With HLE17, we obtain for Co3K2CsSe6 [C2/m] a hole mass (harmonic mean over directions) of 0.750 m_e.
With r2SCAN+rVV10, we obtain for Tl3Sr2BaS3Cl3 [Cm] a hole mass (harmonic mean over directions) of 0.907 m_e, a highest zone-centre vibration of the computed cell of 225.1 cm⁻¹ and an energy of mixing from SrTlSCl and BaTlSCl in the R3m structure of -1.118 meV/atom.
Calculations on Ca4Li2PNSe2 [I4/mmm] with SCAN+rVV10 yield a hole mass (harmonic mean over directions) of 0.428 m_e.
With r2SCAN+D3(BJ)+SOC, we obtain for CsAgI2 [P4/nmm] a hole mass (harmonic mean over directions) of 0.677 m_e.
Calculations on Tl2SiCl6 [Fm-3m] with LDA yield a hole mass (harmonic mean over directions) of 0.680 m_e, a shear modulus (Hill average) of 13.71 GPa, a Young's modulus (Hill average) of 35.26 GPa, an elastic constant C11 of 39.41 GPa and an elastic constant C12 of 21.45 GPa.
With r2SCAN, we obtain for V2BiLuO8 [I-4] (remark: doubtful) a hole mass (harmonic mean over directions) of 1.594 m_e.
With PBEsol, we obtain for Zn2HgMg3S2Se4 [P1] (remark: doubtful) a hole mass (harmonic mean over directions) of 0.356 m_e.
Calculations on MnCu2SiSe4 [Fmm2] with HSE06 yield a hole mass (harmonic mean over directions) of 0.389 m_e and a largest spin moment on one atom of 4.462 μB.
With r2SCAN, we obtain for Ti2Sr2Ba2Se7S [P1] (remark: doubtful) a hole mass (harmonic mean over directions) of 1.251 m_e.
Calculations on Al2BN2P [Imm2] with PBEsol yield a hole mass (harmonic mean over directions) of 0.449 m_e, a shear modulus (Hill average) of 105.3 GPa, a Young's modulus (Hill average) of 264.7 GPa, a Poisson's ratio (Hill average) of 0.257 and a Vickers hardness (empirical estimate) of 15.91 GPa.
With MGGAC, we obtain for GaAuScLi [F-43m] a hole mass (harmonic mean over directions) of 0.334 m_e.
Calculations on GaAlLi2I8 [C2] with PBEsol (remark: doubtful: it relaxed to a cell whose proportions differ from the given one's by over 8%) yield a hole mass (harmonic mean over directions) of 1.256 m_e, a shear modulus (Hill average) of 3.40 GPa, a Young's modulus (Hill average) of 8.62 GPa, a highest zone-centre vibration of the computed cell of 338.2 cm⁻¹, an energy of mixing from LiGaI4 and LiAlI4 in the I-4 structure of 0.078 meV/atom and a Poisson's ratio (Hill average) of 0.266.
Calculations on I3BrCl4 [Pm] with HSE06+D3(BJ) yield a hole mass (harmonic mean over directions) of 1.739 m_e, a shear modulus (Hill average) of 4.23 GPa, a Young's modulus (Hill average) of 10.94 GPa, a highest zone-centre vibration of the computed cell of 384.5 cm⁻¹, an energy of mixing from ICl and BrCl in the Cm structure of 13.46 meV/atom and a Poisson's ratio (Hill average) of 0.292.
Calculations on Al3As2P [P3m1] with TASK yield a hole mass (harmonic mean over directions) of 0.338 m_e.
With HLE17, we obtain for WZn3N4 [I-42m] (remark: doubtful) a hole mass (harmonic mean over directions) of 1.891 m_e.
Calculations on Au3Rb2CsSb2 [R-3m] with r2SCAN yield a hole mass (harmonic mean over directions) of 0.476 m_e.
With r2SCAN, we obtain for TiHfZn2N4 [P2/m] (remark: doubtful: two programs disagree under PBEsol) a hole mass (harmonic mean over directions) of 0.364 m_e.
With mBEEF, we obtain for Ca2CdTeO6 [Fm-3m] a hole mass (harmonic mean over directions) of 1.363 m_e.
With optB86b-vdW, we obtain for In2AlYN4 [P-42m] a hole mass (harmonic mean over directions) of 1.111 m_e.
With r2SCAN, we obtain for SrCa2As2 [P-3m1] a hole mass (harmonic mean over directions) of 0.614 m_e.
With PBEsol, we obtain for ZnPb3STe2Se [Pm] a hole mass (harmonic mean over directions) of 0.248 m_e, a shear modulus (Hill average) of 15.35 GPa, a Young's modulus (Hill average) of 39.68 GPa, a highest zone-centre vibration of the computed cell of 217.4 cm⁻¹, an energy of mixing from Pb3ZnSTe3 and Pb3ZnSSe3 in the Amm2 structure of 12.72 meV/atom and a Poisson's ratio (Hill average) of 0.293.
With r2SCAN+D3(BJ)+SOC, we obtain for RbCsY2Se4 [P-6m2] a hole mass (harmonic mean over directions) of 0.619 m_e.
Calculations on CdKF2Br [P4/mmm] with rSCAN yield a hole mass (harmonic mean over directions) of 0.683 m_e.
With LDA, we obtain for Sc2S2Te [Immm] a hole mass (harmonic mean over directions) of 0.261 m_e.
Calculations on Rb2Pt3Se4 [Fmmm] with r2SCAN yield a hole mass (harmonic mean over directions) of 0.748 m_e.
With MS2, we obtain for NbCu3SeTe3 [R3m] a hole mass (harmonic mean over directions) of 0.371 m_e.
With PBEsol, we obtain for HfAuAl [F-43m] (remark: doubtful: two programs disagree under PBEsol) a hole mass (harmonic mean over directions) of 0.258 m_e.
Calculations on CsAgSiC [Ama2] with r2SCAN+D3(BJ) (remark: doubtful: it relaxed to a cell whose proportions differ from the given one's by over 8%) yield a hole mass (harmonic mean over directions) of 1.612 m_e, a highest zone-centre vibration of the computed cell of 1221 cm⁻¹ and an energy of mixing from CsAgC2 and CsAgSi2 in the P42/mmc structure of 253.4 meV/atom.
Calculations on Ga3In3S3TeSe2 [P31m] with PBEsol+D3(BJ) (remark: doubtful: the gap is so narrow that the bands may be inverted) yield a hole mass (harmonic mean over directions) of 0.188 m_e.
Calculations on K2SnTeO6 [R3] with TASK (remark: doubtful) yield a hole mass (harmonic mean over directions) of 7.948 m_e.
Calculations on Zn2NaRbSb2 [P-3m1] with PBEsol yield a hole mass (harmonic mean over directions) of 0.101 m_e, a shear modulus (Hill average) of 19.62 GPa, a Young's modulus (Hill average) of 47.51 GPa, an elastic constant C11 of 94.74 GPa and an elastic constant C12 of 28.56 GPa.
Calculations on CuSr2LiO4 [P4/mmm] with M11-L yield a hole mass (harmonic mean over directions) of 1.109 m_e.